{"formula": "PtN2O7", "sg": "P-1", "xc": "HSE06+D3", "V/N [Å^3/atom]": 12.9}
{"formula": "SnTcO4", "sg": "I41md", "xc": "r2SCAN meta-GGA", "max. atomic moment [μB]": 1.68, "magnetization [T]": 0.00, "energy of the lowest non-ferromagnetic order relative to the ferromagnetic state [meV per magnetic atom]": -116}
{"formula": "Sc4B", "sg": "P-3m1", "xc": "r2SCAN meta-GGA", "V/N [Å^3/atom]": 21.6}
{"formula": "SrMn2PtTe6", "sg": "P1", "xc": "r2SCAN meta-GGA", "magnetic moment [μ_B/atom]": 0.00}
{"formula": "wurtzite MgSe", "sg": "P63mc", "xc": "HSE06 hybrid DFT", "theoretical bandgap [eV]": 3.64, "lab value": "MgSe (zinc blende, F-43m): band gap 4.05 eV (300 K)"}
{"formula": "Bi3O2SeSCl", "sg": "P4/nmm", "xc": "r2SCAN+rVV10", "modulus of rigidity (G) [GPa]": 27, "elastic modulus [GPa]": 72}
{"formula": "Au3SbSe4", "sg": "P-1", "xc": "PET-MAD, harmonic, on a structure that the potential relaxed and DFT didn't", "lowest zone-center optical phonon frequency (MLIP, imaginary shown as negative) [cm⁻¹]": 23, "highest Γ-point phonon frequency without LO-TO splitting (machine-learning potential) [cm⁻¹]": 215, "MLIP-predicted frequency of the softest cell-doubling mode (negative for an unstable mode) [cm⁻¹]": 10, "imaginary soft-mode frequency from an ML potential (most negative value, 0 if none) [cm⁻¹]": 0, "highest phonon wavenumber calculated with a machine-learning force field [cm⁻¹]": 221, "first moment of the normalised phonon DOS from a machine-learned potential [cm⁻¹]": 120}
{"formula": "A15 Nb3Al(321)", "xc": "r2SCAN meta-GGA", "γ_surf [J/m2]": 2.27}
{"formula": "Mn3As", "sg": "Pm-3n", "case": "double counting: fixed, bands: pbesol, kelvin: 600", "xc": "PBEsol+DMFT at 600 K with a fixed double counting, paramagnetic", "PM-state E_gap (DMFT) [eV]": 0.0, "local magnetic moment at long times in dynamical mean-field theory [μB]": 3.13, "maximum DMFT instantaneous local moment √⟨m_z²⟩ [μB]": 3.39}
{"formula": "NaCoH4", "sg": "Imma", "xc": "r2SCAN meta-GGA", "formation energy [eV per atom]": -0.04}
{"formula": "Rb2Fe2O3", "sg": "Cm", "case": "start: HSE06", "xc": "G₀W₀@HSE06", "G₀W₀(HSE06) fundamental gap [eV]": 3.45, "minimum spin-conserving direct band gap (HSE06+G0W0) [eV]": 3.64, "exchange splitting of the conduction band minimum from G0W0 on top of HSE06 [eV]": 0.00, "valence band edge spin splitting (HSE06+G0W0) [eV]": 0.05}
{"formula": "Mg3W5Ag2", "sg": "P4/mmm", "xc": "r2SCAN meta-GGA", "formation energy [eV per atom]": 0.13}